the Ag impurity in a Σ3 [1-10](112) symmetric tilt boundary of FCC Rh (substitutional at Rh site, 1.41 solute atoms/nm²) was studied in PBEsol + Landauer transport (remark: the same calculation in r2SCAN missed its lab check on pure metals' clean boundaries; may not be converged), where its additional specific resistance due to the solute equals 0.018 fΩ m², its specific resistance (resistance × area) equals 0.404 fΩ m², its mean electron reflection probability equals 48.1 % and its conductance per area from the Landauer formula equals 1.191 ×10¹⁵ S/m². Within PBEsol+SOC + Landauer transport, Mg at the Σ5 (310)[001] symmetric tilt grain boundary in fcc Ir (substituting for Ir, 1.07 solute atoms per nm²) (remark: the same calculation in r2SCAN missed its lab check on pure metals' clean boundaries; may not be converged) is found to have an additional specific resistance due to the solute of -0.031 fΩ m², a specific resistance (resistance × area) of 0.794 fΩ m², a mean electron reflection probability of 60.8 % and a conductance per area from the Landauer formula of 0.7653 ×10¹⁵ S/m². the boron-containing Σ = 13 (431)[-111] symmetrical tilt boundary in body-centred cubic W (at interstitial sites, 3.91 atoms nm⁻² of solute) was studied in PBEsol + Landauer transport (remark: the same calculation in r2SCAN missed its lab check on pure metals' clean boundaries; the solute changed the boundary's structure; the functionals differ widely on the added resistance; may not be converged), where its additional specific resistance due to the solute equals -0.020 fΩ m², its specific resistance (resistance × area) equals 1.29 fΩ m², its mean electron reflection probability equals 54.0 % and its conductance per area from the Landauer formula equals 0.4171 ×10¹⁵ S/m². the Si impurity in a Σ5(001) twist boundary of FCC Cu (substitutional at Cu site, 1.56 solute atoms/nm²) was studied in r²SCAN + Landauer transport (remark: this method missed its lab check on pure metals' clean boundaries; may not be converged), where its additional specific resistance due to the solute equals 0.058 fΩ m², its specific resistance (resistance × area) equals 0.216 fΩ m², its mean electron reflection probability equals 19.3 % and its conductance per area from the Landauer formula equals 0.8932 ×10¹⁵ S/m².